Simulation summary

At the rev-vdW-DF2//r²SCAN+rVV10 level, the reaction N-H* + Si(nPr)Cl3 → N-Si(nPr)Cl2* + HCl (first ligand exchange) on β-Si3N4(0001) surface with 6.0 NH2/nm² and 6.0 NH/nm² (1.50 nm² supercell) (remark: r2SCAN+rVV10 missed its lab check on barriers) shows a transition-state energy relative to the adsorbed state of 0.53 eV and a saddle-point energy relative to the separated reactants of 0.05 eV.
According to RPBE//r²SCAN+rVV10, the reaction Si(nPr)Cl3 → SiC3H7Cl* + Cl* + Cl* (in which further bonds part too; Si(nPr)Cl3 = trichloro(propyl)silane) on bare tungsten(110) (surface cell area 1.13 nm²) (remark: r2SCAN+rVV10 missed its lab check on barriers; a lower path may exist) has a ΔE‡ (from the adsorbed state) of 0.36 eV and an ETS − E(separated reactants) of 0.89 eV.
At the HSE06-D3(BJ)//r²SCAN+rVV10 level, the reaction Ru(C5H5)* + H2 → RuH* + CpH on methylated amorphous SiO2 (a model of SiOCH), with 2.8 Si-CH3 and 1.4 OH per nm², carrying the product of O-H* + RuCp2 → O-Ru(C5H5)* + CpH (surface cell area 1.45 nm²) (remark: not checked against measurements; a lower path may exist; a spin crossing wasn't calculated; its electronic state is in doubt; one patch of a glass that a learned potential made; the slab may have a lower form) shows a ΔE‡ (from the adsorbed state) of 1.57 eV and an ETS − E(separated reactants) of 1.06 eV.
According to r²SCAN+rVV10, the reaction Zr(NMe2)4 → Zr(NMe2)3* + NMe2* (with further changes of bonds; Zr(NMe2)4 = tetrakis(dimethylamido)zirconium) on hydroxylated monoclinic ZrO2(-111), with 4.5 bridging OH per nm² (1.33 nm² cell) (remark: this method missed its lab check on barriers; a lower path may exist; includes a rearrangement of the surface) has a ΔE‡ (from the adsorbed state) of 1.43 eV.
According to r²SCAN+rVV10, the etch step (*Si)GeH2Cl → *SiH + GeHCl(g) (GeHCl leaving) on H-Si(111) surface with each top Si atom singly terminated (cell area 1.15 nm²) (remark: this method missed its lab check on barriers; a lower path may exist; the products lie above the transition state; the saddle covers only part of the step) has an activation energy of 1.45 eV and an overall activation energy (maximum energy rise from any state to any later state, desorption included) of 1.68 eV.
According to HSE06-D3(BJ)//r²SCAN+rVV10 with a ωB97M-V cluster correction, the reaction SiCl4(g) → SiCl3* + Cl* (dissociative adsorption) at two bonded surface atoms (bare Ge and bare Ge) on otherwise H-terminated Ge(110) (1.36 nm² supercell) (remark: r2SCAN+rVV10 missed its lab check on barriers) has a transition-state energy relative to the adsorbed state of 0.67 eV, a saddle-point energy relative to the separated reactants of 0.17 eV, an Ea,rev of 1.83 eV and an energetic span δE, max(Ej − Ei) with state j after state i of 0.67 eV.
According to ωB97M-V//r²SCAN+rVV10, the reaction CF3COOH → O2CCF3* + H* on a-Al2O3 (7.2 OH/nm²) (surface cell area 1.11 nm²) (remark: r2SCAN+rVV10 missed its lab check on barriers; one patch of a glass that a learned potential made; other bonds change too; the slab has a lower form) has a ΔE‡ (from the adsorbed state) of 0.09 eV and an ETS − E(separated reactants) of -1.19 eV.
At the RPBE//r²SCAN+rVV10 level, the etch step ClF3(g) → ClF2 (near the surface, with no covalent bond to it) + F (on 1 B), where the ClF2 is held as an anion (ClF3 breaking its Cl-F bond) on monolayer h-BN (cell area 1.35 nm²) (remark: not checked against measurements; a spin crossing wasn't calculated; its electronic state is in doubt) shows an intrinsic activation barrier (referenced to the adsorbed reactants) of 0.63 eV, a relative TS energy (separated reactants = 0) of 0.71 eV, an Ea,rev of 0.34 eV and an overall barrier height (largest energy of any state relative to any preceding state) of 0.71 eV.